First-principles data

reaction 1/3 [CuI]3(g) + SiH(CH3)3(g) → Cu(s) + SiI(CH3)3(g) + 1/2 H2(g) | optB88-vdW//rev-vdW-DF2 (remark: this method missed its lab check, putting depositions too far uphill) | ΔE_elec of reaction: -0.74 eV | reaction free energy at 200 °C with each gas at 1 bar: -0.73 eV | reaction free energy at 300 °C with each gas at 1 bar: -0.72 eV | reaction free energy at 400 °C with each gas at 1 bar: -0.72 eV
reaction 5 MoBr4(g) + 29/3 SiH3CH3(g) → Mo5Si3(s) + 20/3 SiBr3CH3(g) + 13 H2(g) + 3 CH4(g) | RPBE//rev-vdW-DF2 (remark: this method missed its lab check, putting depositions too far uphill) | ΔE_elec of reaction: -13.42 eV | reaction free energy at 200 °C with each gas at 1 bar: -16.30 eV | reaction free energy at 300 °C with each gas at 1 bar: -16.85 eV | reaction free energy at 400 °C with each gas at 1 bar: -17.41 eV